At the RPBE//rev-vdW-DF2 level, the bond-breaking step MoOCl₄* → MoOCl₃* + Cl* on chlorine-precovered molybdenum (110), 5.3 Cl nm⁻² (supercell area of 1.12 nm²) (remark: the layer rearranges into a higher form than its reference, and a lower one may exist; it may split as it lands) shows an activation barrier from the adsorbed reactant of 0.50 eV and a reverse activation barrier from the separately adsorbed products of 0.85 eV. At the RPBE//rev-vdW-DF2 level, the reaction Ru(tmm)(CO)3* → Ru(tmm)(CO)2* + CO* on Ru(0001) precovered with 5.0 O per nm² (1.59 nm² cell, tmm: trimethylenemethane) shows an activation barrier from the adsorbed reactant of 0.02 eV and an energy of the transition state relative to the gas-phase reactant of -0.03 eV. According to r2SCAN+rVV10//rev-vdW-DF2, the reaction Al(hfac)(CH3)2* → Al(hfac)(CH3)* + CH3* on Cu(111) (hfac: hexafluoroacetylacetonate) (remark: the same calculation in rev-vdW-DF2 missed its lab check) has an activation barrier from the adsorbed reactant of 0.15 eV and an energy of the transition state relative to the gas-phase reactant of -0.68 eV. At the r2SCAN+rVV10//rev-vdW-DF2 level, the reaction AlH3* → AlH2* + H* on Al/Ir-terminated IrAl(110) (remark: the same calculation in rev-vdW-DF2 missed its lab check; a bond is so stretched that an adsorbate may be little more than its pieces) shows an activation barrier from the adsorbed reactant of 0.14 eV. According to rev-vdW-DF2, the transfer of one iodine atom from adsorbed Al(acac)I2 to the Al/Ni-terminated NiAl(110) surface to form adsorbed Al(acac)I (acac: acetylacetonate) (remark: this method missed its lab check) has an activation barrier from the adsorbed reactant of 0.22 eV and an energy of the transition state relative to the gas-phase reactant of -0.85 eV. At the optB88-vdW//rev-vdW-DF2 level, H loss from CH₂CH* to give C₂H₂* and H* on Si-terminated C49-TiSi₂(021) (a axis shortest, b axis longest) (remark: the same calculation in rev-vdW-DF2 missed its lab check) shows an activation barrier from the adsorbed reactant of 0.84 eV. At the optB88-vdW//rev-vdW-DF2 level, the reaction CHNH2* → CNH2* + H* on Ni/Si-terminated NiSi(010) (axes b < a < c) (remark: the same calculation in rev-vdW-DF2 missed its lab check) shows an activation barrier from the adsorbed reactant of 1.20 eV. According to optB88-vdW//rev-vdW-DF2, Mo(OH)* → MoO* + H* on the Si-terminated tetragonal MoSi₂(112) surface (remark: the same calculation in rev-vdW-DF2 missed its lab check) has an activation barrier from the adsorbed reactant of 1.35 eV. At the rev-vdW-DF2 level, SiH₃CH₃* decomposition to CH₃* + SiH₃* on an Ni-terminated δ-Ni₂Si(100) slab with axes labelled so that b < a < c (remark: this method missed its lab check; it probably has a faster way to split; an earlier saddle may be higher) shows an activation barrier from the adsorbed reactant of 0.93 eV and an energy of the transition state relative to the gas-phase reactant of -0.87 eV. According to rev-vdW-DF2, CH₂CCHCH* → CH₂CCHC* + H* on Rh(111) (remark: this method missed its lab check) has an activation barrier from the adsorbed reactant of 0.51 eV. At the rev-vdW-DF2 level, the reaction W((CH3)3CN)(N(CH3)2)* → W(N(CH3)2)* + (CH3)3CN* on Si-terminated tetragonal WSi2(112) (remark: this method missed its lab check) shows an activation barrier from the adsorbed reactant of 1.60 eV. At the r2SCAN+rVV10//rev-vdW-DF2 level, the reaction Ti(CH3C(CH3)O)* → Ti* + CH3C(CH3)O* on Al-terminated γ-TiAl(110) (remark: the same calculation in rev-vdW-DF2 missed its lab check; the energy of spin polarization is rev-vdW-DF2's; the slab's lower magnetic state isn't used) shows an activation barrier from the adsorbed reactant of 1.91 eV. According to optB88-vdW//rev-vdW-DF2, CH₃CH(CH₃)OH* → CH₃CH(CH₂)OH* + H* on Ir(111) (remark: the same calculation in rev-vdW-DF2 missed its lab check) has an activation barrier from the adsorbed reactant of 0.78 eV and an energy of the transition state relative to the gas-phase reactant of -0.13 eV. According to rev-vdW-DF2, CH₂C(C)C* → CHC(C)C* + H* on Ni(111) (remark: this method missed its lab check) has an activation barrier from the adsorbed reactant of 0.95 eV. At the optB88-vdW//rev-vdW-DF2 level, cleavage of chlorine from surface-bound AlCl₄, with AlCl₃ and Cl both staying adsorbed, on θ-CuAl₂(001) terminated by aluminum (remark: the same calculation in rev-vdW-DF2 missed its lab check) shows an activation barrier from the adsorbed reactant of 0.22 eV. At the r2SCAN+rVV10//rev-vdW-DF2 level, the reaction Ta(CH3NCH2)(N(CH3)2)* → Ta(N(CH3)2)* + CH3NCH2* on Al-terminated Al3Ta(110) (remark: the same calculation in rev-vdW-DF2 missed its lab check; a much lower path may exist) shows an activation barrier from the adsorbed reactant of 2.08 eV. At the rev-vdW-DF2 level, the reaction Ta(N(CH3)2)2(NH)* → Ta(N(CH3)2)(NH)* + N(CH3)2* on N-terminated ε-TaN(10-11) (remark: this method missed its lab check) shows an activation barrier from the adsorbed reactant of 1.14 eV. At the RPBE//rev-vdW-DF2 level, the loss of SiI₃ from cyclo[C(CH₃)(SiI₃)CHCHCHCH](a) to give MeCp(a) + SiI₃(a) on PtSi (Si-terminated (011) surface, cell edges b < a < c) shows an activation barrier from the adsorbed reactant of 0.84 eV and an energy of the transition state relative to the gas-phase reactant of 0.48 eV. According to RPBE//rev-vdW-DF2, the reaction Al(N(CH3)2)2(Me-amd)* → Al(N(CH3)2)2* + Me-amd* on Al/Sc-terminated Al3Sc(111) (Me-amd: N,N'-dimethylacetamidinate) has an activation barrier from the adsorbed reactant of 0.58 eV and an energy of the transition state relative to the gas-phase reactant of 0.65 eV. At the optB88-vdW//rev-vdW-DF2 level, CCCC(ads) → 2 C2(ads) on Al₃Ti(110) with Al termination (remark: the same calculation in rev-vdW-DF2 missed its lab check) shows an activation barrier from the adsorbed reactant of 0.82 eV. According to rev-vdW-DF2, the surface dissociation step SiCl₄* + * → SiCl₃* + Cl* on Co/Si-terminated CoSi(100) (remark: this method missed its lab check) has an activation barrier from the adsorbed reactant of 0.52 eV and an energy of the transition state relative to the gas-phase reactant of -0.11 eV. At the r2SCAN+rVV10//rev-vdW-DF2 level, the conversion of adsorbed Mo(NH)F to adsorbed Mo(HF)N on Mo/N-terminated β-Mo₂N(001) (remark: the same calculation in rev-vdW-DF2 missed its lab check; the barrier may be far too high, as the path may not begin at the reactant's lowest pose) shows an activation barrier from the adsorbed reactant of 2.48 eV.